Calculated properties

When the H3PO4-assisted attack of water on Si(OH)3-OAl(OH)2(H2O) (a cluster representing aluminum silicate) that breaks the Si–O bond in aqueous solution (1 M etchant, 3 more waters treated explicitly, associative channel) is calculated with PBE0-D3(BJ)/SMD//B3LYP-D4 (remark: this method missed its lab check; includes the metal's uptake of water; the metal may hold too few waters; forms with a further bridge, which can be much lower, were left out), the Gibbs energy of the product complex relative to the separated reactants (25 °C) is -7.8 kJ/mol.
We ran r²SCAN-D4/SMD//B3LYP-D4 on the splitting of Ge(OGeH3)(OH)2-OGeH3 (GeO2 model cluster) at the Ge–O bond by H2O2 (its O–O bond remaining unbroken) under aqueous conditions (1 M etchant, 3 more waters treated explicitly, associative channel) (remark: this method missed its lab check) and found that its Gibbs energy of the product complex relative to the separated reactants (25 °C) is 22.0 kJ/mol.
We ran ωB97M-V/C-PCM//B3LYP-D4 on the aqueous cleavage of the Ge-O bond of Ge(OH)3-OGe(OH)3 (a cluster model of GeO2) by H3PO4 (1 further explicit water, etchant at 1 mol/L, associative path) (remark: this method missed its lab check) and found that its Gibbs energy of the product complex relative to the separated reactants (25 °C) is 21.6 kJ/mol.
We ran r²SCAN-D4/SMD//B3LYP-D4 on the aqueous cleavage of the Si-O bond of SiF3-OSi(CH3)3 (a cluster model of a silylated oxide or low-k film) by water (3 further explicit waters, in pure water, associative path) (remark: this method missed its lab check) and found that its Gibbs energy of the product complex relative to the separated reactants (25 °C) is 17.1 kJ/mol.
We ran ωB97M-V/SMD//B3LYP-D4 on the attack of aqueous OH⁻, accompanied by N(CH3)4⁺, that breaks the Ge–Ge bond of the Ge cluster model Ge(OH)3-GeH3 (associative reaction path, 1 M etchant as a preformed complex, 3 added explicit waters) (remark: this method missed its lab check) and found that its Gibbs energy of the product complex relative to the separated reactants (25 °C) is -6.6 kJ/mol.
We ran DLPNO-CCSD(T)/CBS//B3LYP-D4 plus ωB97M-V/SMD solvation on Si(OH)F2–CH3 + HF (aqueous Si–C cleavage, low-k organosilicate cluster model) (1 M etchant, 3 more waters treated explicitly, associative channel) (remark: this method missed its lab check) and found that its Gibbs energy of the product complex relative to the separated reactants (25 °C) is -70.1 kJ/mol.
When the aqueous cleavage of the Si-O bond of SiH(SiH3)2-OH (a cluster model of silicon) by F⁻ (3 further explicit waters, etchant at 1 mol/L, associative path) is calculated with PBE0-D3(BJ)/SMD//B3LYP-D4 (remark: this method missed its lab check), the Gibbs energy of the product complex relative to the separated reactants (25 °C) is 90.1 kJ/mol.
We ran PBE0-D3(BJ)/SMD//B3LYP-D4 on the aqueous cleavage of the Si-N bond of SiF3-NHSiH3 (a cluster model of silicon nitride) by HF (2 further explicit waters, etchant at 1 mol/L, associative path) (remark: this method missed its lab check) and found that its Gibbs energy of the product complex relative to the separated reactants (25 °C) is -53.7 kJ/mol.
When the Sn(OH)3-NHSn(OH)3 + HF2⁻ reaction in water (Sn–N cleavage, cluster model of an oxidized Sn nitride surface) (microsolvated by 3 extra waters, 1 mol/L etchant, metal binds the entering ligand first) is calculated with PBE0-D3(BJ)/SMD//B3LYP-D4 (remark: this method missed its lab check; includes the metal's uptake of water; the metal may hold too few waters; forms with a further bridge, which can be much lower, were left out), the Gibbs energy of the product complex relative to the separated reactants (25 °C) is -151.7 kJ/mol.
We ran r²SCAN-D4/SMD//B3LYP-D4 on the aqueous oxidation of the Si-Ge bond of Si(OH)3-Ge(SiH3)3 (a cluster model of SiGe) by HO2⁻ (3 further explicit waters, etchant at 1 mol/L, multistep oxidation) (remark: this method missed its lab check) and found that its Gibbs energy of the product complex relative to the separated reactants (25 °C) is -448.0 kJ/mol.
When the HfF3-NHHf(OH)3 + HF2⁻ reaction in water (Hf–N cleavage, cluster model of an oxidized Hf nitride surface) (microsolvated by 3 extra waters, 1 mol/L etchant, metal binds the entering ligand first) is calculated with ωB97M-V/SMD//B3LYP-D4 (remark: this method missed its lab check; includes the metal's uptake of water; the metal may hold too few waters; forms with a further bridge, which can be much lower, were left out), the Gibbs energy of the product complex relative to the separated reactants (25 °C) is -336.9 kJ/mol.
When the reaction in water in which HF, acting with HCl, cleaves the Si–O bond of a Si(OH)F2-OSi(OH)3 cluster used to model SiO2 (associative reaction path, 1 M etchant as a preformed complex, 3 added explicit waters) is calculated with ωB97M-V/C-PCM//B3LYP-D4 (remark: this method missed its lab check), the Gibbs energy of the product complex relative to the separated reactants (25 °C) is 17.0 kJ/mol.